Computed values

The reaction MoCl5 → MoCl4* + Cl* at a full inhibitor layer of thiophene (bound by thiophene → C4H3S* + ½ H2; 3.9 per nm²), less one molecule per cell, on pristine (100) surface of TiN (A = 1.78 nm² per cell) was studied in optB88-vdW//r2SCAN+rVV10 (remark: not checked against measurements), where its activation energy Ea referenced to the adsorbed state equals 0.38 eV.

Within RPBE//r2SCAN+rVV10, the ligand transfer F* + AlH(CH3)2 → H* + AlF(CH3)2, which hands H to a top Hf atom (originally bonded to 5 F and 1 O) on amorphous HfO2 with 6.7 F per nm² (1.19 nm² cell) (remark: r2SCAN+rVV10 missed its lab check on barriers; a higher saddle may lie on the way; a lower path may exist; one patch of a glass that a learned potential made; the barrier may be largely the molecule's release from another site; the surface is metastable, as it has a lower form) is found to have an activation energy Ea, referenced to the adsorbed state of 1.74 eV, an ETS − E_separated reactants of 0.71 eV, a backward barrier from the adsorbed product state of 1.15 eV and an overall energy barrier, desorption included (largest energy rise from any state to any later state) of 1.74 eV.

The reaction CH3S* + H2 → MeSH + H* at a full inhibitor layer of methanethiol (bound by MeSH → CH3S* + ½ H2; 6.1 per nm²) on bare copper(111) (A = 1.48 nm² per cell) was studied in RPBE//r2SCAN+rVV10 (remark: r2SCAN+rVV10 missed its lab check on layers' densities and losses; a higher saddle may lie on the way), where its activation energy Ea referenced to the adsorbed state equals 1.20 eV and its energy of the transition state with respect to the separated reactants equals 1.25 eV.

The reaction AcOH → OAc* + H* (by O-H scission; AcOH = acetic acid) on bare W(110) (1.13 nm² cell) was studied in r2SCAN+rVV10 (remark: this method missed its lab check on barriers; the adsorbed molecule has a nearly broken bond), where its activation energy Ea referenced to the adsorbed state equals 0.99 eV.

Within HSE06-D3(BJ)//r2SCAN+rVV10 with a CCSD(T) cluster correction, the reaction BH3(g) → BH2* + H* (dissociative adsorption) at two bonded surface atoms (bare Ge and bare Ge) on otherwise H-passivated Si(110) surface (A = 1.25 nm² per surface cell) (remark: r2SCAN+rVV10 missed its lab check on barriers) is found to have an Ea (relative to the adsorbed state) of 0.00 eV, an ETS − E(separated reactants) of -1.15 eV and a reverse barrier of 0.37 eV.

Within HSE06-D3(BJ)//r2SCAN+rVV10, the etch step (*O)SiF3 + CH3F(g) → *OCH3 + SiF4(g) (CH3F breaking the last Si-O back bond; once the site has reacted with 2 HF) on (101) surface of α-cristobalite SiO2 with a single-silanol density of 4.9 nm⁻² (simulation cell of 1.63 nm²) (remark: r2SCAN+rVV10 missed its lab check on barriers; a higher saddle may lie on the way; the saddle covers only a later part of the step) is found to have a forward barrier from the adsorbed state of 2.82 eV and an energy of the transition state with respect to the infinitely separated reactants of 2.49 eV.

Within rev-vdW-DF2 on r2SCAN+rVV10 geometries, the reaction B-C + NH3 → B-NH2 + H-C of one molecule with one B-C bond in amorphous SiBCN with 8 at.% H (Si28B24N54C8H10 model) (for a single B–C bond of 1.55 Å chosen as representative, the attacked B having 2 N and 1 C nearest neighbours and the leaving C having 2 B and 2 Si, at 99°, 111° and 118° to the bond) (remark: barely checked against measurements; the glass is a bond-switching model; other bonds change too; this glass's gap and easiest reactions may be those of defects; probably about 0.2 eV too low, to judge by coupled cluster on molecules; includes the molecule's move from another atom, where it may react more easily) is found to have a reaction barrier measured from the molecule's most stable state beside the bond of 2.91 eV.

Within HSE06-D3(BJ)//r2SCAN+rVV10 with a CCSD(T) cluster correction, the etch step H2O2(g) → H2O (near the surface, with no covalent bond to it) + O (on its neighbour Si and the site's own Si), with the surface's Si-Si (the named bond) parted (the first reaction of H2O2 near the Si-Si back bond of (*Si)SiF3; once the site has reacted with 2 HF) on mono-H-terminated Si(100)-(2×1) (one H bonded to each dimer atom) (surface area of 1.18 nm² per cell) (remark: r2SCAN+rVV10 missed its lab check on barriers; another bond may react more easily) is found to have an activation energy Ea, referenced to the adsorbed state of 0.92 eV, an ETS − E_separated reactants of 0.62 eV, a reverse barrier of 6.49 eV and an overall activation energy, taken as the largest climb from any state to a later one of 0.92 eV.

Within HSE06-D3(BJ)//r2SCAN+rVV10, the reaction Mo(CO)5* + H2 → Mo(CO)4(H2)* + CO on β-Si3N4(0001) with 6.0 OH and 6.0 NH per nm², carrying the product of Mo(CO)6 → Mo(CO)5* + CO (1.50 nm² cell) (remark: not checked against measurements; the ligand could probably leave far faster unaided; the slab has a lower form) is found to have an activation energy Ea referenced to the adsorbed state of 1.19 eV and an energy of the transition state with respect to the separated reactants of 1.09 eV.

Within rev-vdW-DF2//r2SCAN+rVV10, the reaction H* + H* → H2(g) (recombinative desorption) with one atom from each of two neighbouring top atoms that aren't dimerised (GeH-H and SnH-H) on Ge(001) surface with a 2×1 surface unit cell and H termination (A = 2.56 nm² per surface cell) (remark: r2SCAN+rVV10 missed its lab check on barriers; a lower path may exist) is found to have a reaction barrier of 1.34 eV and a backward barrier from the adsorbed products of 1.71 eV.

Within RPBE//r2SCAN+rVV10, the reaction SiH2Cl2(g) → SiHCl2* + H* (dissociative adsorption; SiHCl2 goes to the P atom and H to the Ge atom) at the two atoms of one dimer (bare Ge and bare P) on bare Ge(001)-2×1 surface (A = 2.56 nm² per surface cell) (remark: r2SCAN+rVV10 missed its lab check on barriers) is found to have an Ea (relative to the adsorbed state) of 0.41 eV, an ETS − E(separated reactants) of 0.50 eV, a reverse barrier of 1.14 eV and an overall reaction barrier, maximum energy rise from any state to a subsequent state of 0.50 eV.

Within HSE06-D3(BJ)//r2SCAN+rVV10, the ligand transfer O* + NbF5 → O-NbF4* + F*, which hands F to a top Mo atom (originally bonded to 6 O) on clean α-MoO3(010) (surface area of 1.29 nm² per cell) (remark: not checked against measurements; a higher saddle may lie on the way; a lower path may exist; the slab may be too thin) is found to have an activation energy Ea, referenced to the adsorbed state of 1.19 eV, an ETS − E_separated reactants of 0.58 eV, a reverse barrier of 0.34 eV and an overall activation energy, taken as the largest climb from any state to a later one of 1.19 eV.

Within rev-vdW-DF2//r2SCAN+rVV10, the reaction EtSH → SEt* + H* (by S-H scission; EtSH = ethanethiol) on bare molybdenum(110) (A = 1.12 nm² per cell) (remark: r2SCAN+rVV10 missed its lab check on barriers) is found to have an activation energy Ea referenced to the adsorbed state of 0.16 eV and an energy of the transition state with respect to the separated reactants of -1.57 eV.

Within r2SCAN+rVV10, the reaction Si2H6(g) → SiH3* + SiH3* (dissociative adsorption; SiH3 goes to the P atom and SiH3 to the In atom) at the two atoms of one dimer (bare In and bare P) on clean InP(001)-2×4 with mixed dimers (2.77 nm² cell) (remark: this method missed its lab check on barriers) is found to have an Ea (relative to the adsorbed state) of 0.96 eV, an ETS − E(separated reactants) of 0.62 eV, a reverse barrier of 0.66 eV and an overall reaction barrier, maximum energy rise from any state to a subsequent state of 0.96 eV.

The reaction O-H* + HfCp2Cl2 → O-Hf(C5H5)Cl2* + CpH (HfCp2Cl2 = dichlorobis(cyclopentadienyl)hafnium) on hydroxylated monoclinic ZrO2 (-111) surface with a bridging OH density of 4.5 nm⁻² (A = 1.33 nm² per cell) was studied in HSE06-D3(BJ)//r2SCAN+rVV10 (remark: r2SCAN+rVV10 missed its lab check on barriers; a higher saddle may lie on the way; a lower path may exist; includes a rearrangement of the surface; other bonds change too), where its activation energy Ea referenced to the adsorbed state equals 1.15 eV.

The reaction N-H* + AlEt3 → N-AlEt2* + C2H6 (first ligand exchange) on AlN(10-10) with Al-NH2 and N-H surface groups, one on each top Al and N atom (A = 0.93 nm² per surface cell) was studied in rev-vdW-DF2//r2SCAN+rVV10 (remark: r2SCAN+rVV10 missed its lab check on barriers), where its Ea (relative to the adsorbed state) equals 1.09 eV, its ETS − E(separated reactants) equals -0.30 eV and its backward barrier from the adsorbed products equals 2.03 eV.